DFT results

| Compound | Symmetry | Case | expt. | Theory | Remark | Result |
|---|---|---|---|---|---|---|
| Hf2GaC | R3m | at 2 GPa | - | DFT-r2SCAN | - | ⟨v_F⟩ 6.399 10⁵ m/s |
| Zr6Ge2N | P-31m | - | - | DFT-PBEsol | - | softest optical mode frequency at q = 0 (negative if unstable) 44.00 cm^-1 |
| PtNi2Al3 | P4/mmm | - | - | DFT-r2SCAN | - | mean atomic volume 13 Å³ per atom |
| AgCdAsS4 | I-4 | - | - | r²SCAN+D3(BJ) | - | effective mass of electrons 0.33 m_0 |
| Cs2SiF6 | Fm-3m | -2% biaxial strain in the (111) plane | unstrained Cs2SiF6 (K2PtCl6 type (J1_1), Fm-3m): a = 8.89 Å | DFT-HSE06 | - | lattice parameter along the a axis 8.950 Å; mass per unit volume 3.783 g/cc; avg. NN distance r_NN 2.025 Å; shortest center-to-vertex distance in the Si coordination polyhedron 1.697 Å; longest Si–X distance (X = first-shell neighbor) 1.697 Å; lattice strain Δd/d_0 of the (111) planes 2.006 % |
| Fe3Co | Immm | - | - | PBEsol+DMFT | - | calculated band gap 0.0 eV |
| Sr2AuP | R3m | - | - | DFT-PBEsol | - | mean atomic volume 30 Å³ per atom |
| ordered Cd0.875Zn0.125Se0.125Te0.875 | R3m | - | - | DFT (LDA) | doubtful: the gap is so narrow that the bands may be inverted | harmonic average of the effective mass of holes over crystal directions 0.114 m_0 |
| SrHfF6 | R-3 | - | - | DFT-HSE06 | - | calculated band gap 9.3 eV |
| WMo2SiN2 | P4mm | - | - | BEEF-vdW | - | mean atomic volume 12 Å³ per atom |
| InGa2Al3As6 | P3m1 | - | - | DFT-PBEsol | doubtful: the gap is so narrow that the bands may be inverted | effective mass of electrons 0.05 m_0 |
| hemusite (Cu6SnMoS8) | - | - | - | DFT-HSE06 | - | calculated band gap 1.7 eV |
| ordered CdS0.25Se0.75 | Pmm2 | - | - | DFT-PBEsol | - | ΔE_f -0.6 eV per atom |
| Sr3N2 | C2/m | +1.5% uniaxial strain along [100] | - | DFT-PBEsol | - | harmonic average of the effective mass of holes over crystal directions 1.392 m_0; elastic strain energy 0.446 meV/atom; uniaxial stress (tension positive) 0.472 GPa |
| CoPd4In | Cmmm | - | - | DFT-PBEsol | - | net magnetic moment μ 0.4 Bohr magnetons per atom |
| WCr10 | C2/m | - | - | DFT-HSE06 | - | mean atomic volume 12 Å³ per atom |
| FeCoSi | Pnma | at 10 GPa | - | DFT-HSE06 | doubtful: the cells may be in different spin or electronic states, so their differences needn't come from the stated change | net magnetic moment μ 1.1 Bohr magnetons per atom |
| Co2Zn2AlSn | Amm2 | - | - | DFT-PBEsol | - | mean atomic volume 15 Å³ per atom |
| Li4OBr2 | I4/mmm | +1% biaxial strain in the (110) plane | - | DFT (LDA) | - | harmonic average of the effective mass of holes over crystal directions 2.352 m_0 |
| TiInCl6 | R-3 | - | - | SevenNet-l3i5 (machine-learned potential) | without LO-TO splitting | highest-frequency Γ mode without LO–TO splitting 248 cm^-1 |
| VFeCoGa | F-43m | +1.6% uniaxial strain along [001] | - | MS1 | - | average DOS within approximately ±0.2 eV of the Fermi level 0.494 states/eV per atom; ⟨v_F⟩ 2.008 10⁵ m/s; near-E_F spin polarization 99.35 %; largest atomic spin magnetic moment 0.803 Bohr magnetons; elastic strain energy 0.498 meV/atom; uniaxial stress (tension positive) 0.845 GPa |
| ordered AlZrTe0.5Se0.5 | P4mm | -1% biaxial strain in the (110) plane | - | DFT-PBEsol | - | mean atomic volume 21 Å³ per atom |
| CaPt3B | P4mm | - | - | DFT-PBEsol | - | mean atomic volume 15 Å³ per atom |
| ordered Co2TaSi1.5Ge0.5 | Amm2 | on the lattice of Co4V2Si3Ge | - | DFT-r2SCAN | - | average DOS within approximately ±0.2 eV of the Fermi level 0.455 states/eV per atom |